Simulation summary

Crystal	Symmetry	Theory	Remark	Result	expt.
Sn5Te4S	R3m	r²SCAN+rVV10	-	computed least direct gap 0.12 eV; computed band gap with spin-orbit coupling 0.00 eV	-
NiCr2Te2	No. 72	hybrid DFT (HSE06)	-	computed least direct gap 0.37 eV	-
CsTbGeBr6	No. 149	r²SCAN+rVV10	4f levels left out	computed least direct gap 3.86 eV	-
Sc4Np4O11	No. 6	DFT (r2SCAN)	-	computed least direct gap 0.80 eV; computed band gap with spin-orbit coupling 0.75 eV	-
RbAuSe2	P4/mbm	hybrid DFT (HSE06)	-	computed least direct gap 2.12 eV; computed band gap with spin-orbit coupling 1.77 eV; computed least direct gap with spin-orbit coupling 2.09 eV	-
C10H12CdCl2CuN4O7	No. 2	r²SCAN+rVV10	-	computed least direct gap 2.05 eV	-
CuNiCoF6	No. 15	hybrid DFT (HSE06)	-	computed least direct gap 4.02 eV	-
Ag2In2SiS6	No. 9	GW (G₀W₀@r²SCAN)	-	computed least direct gap 2.33 eV; quasiparticle weight at valence top 0.76; quasiparticle weight at conduction bottom 0.80; computed band gap with spin-orbit coupling 2.33 eV; computed least direct gap with spin-orbit coupling 2.33 eV	optical gap 2.0 eV (single crystal, 300 K), band gap 2.41 eV (monoclinic)
FeHfBr6	No. 15	hybrid DFT (HSE06)	-	computed least direct gap 3.46 eV; computed band gap with spin-orbit coupling 3.42 eV	-
CsAgPuSeS2	No. 11	hybrid DFT (HSE06)	-	computed least direct gap 0.66 eV	-
SrCo3(CO3)4	No. 146	r²SCAN+U	-	computed least direct gap 3.55 eV	-
Na3Mg(CO3)2Cl	No. 203	hybrid DFT (HSE06)	-	computed least direct gap 6.05 eV; computed band gap with spin-orbit coupling 6.05 eV	-
Fr2AgAmCl6	No. 225	hybrid DFT (HSE06)	-	computed least direct gap 2.45 eV	-
C16H10F2N2	No. 14	hybrid DFT (HSE06)	-	computed least direct gap 3.66 eV; computed band gap with spin-orbit coupling 3.26 eV	-
Li3Cr3TiO8	R-3m	hybrid DFT (HSE06)	-	computed least direct gap 4.16 eV	-
(NH4)2Fe3(P2O7)2·2H2O	No. 14	hybrid DFT (HSE06)	-	computed least direct gap 4.01 eV	-